Simulation summary

ordered Cs0.5Li0.5BeI1.5Br0.5Cl in P1, no. 1 | GW (G0W0 from r2SCAN) | computed band gap 6.92 eV
Ge7Se in Cmcm, no. 63 | HSE | computed band gap 0.11 eV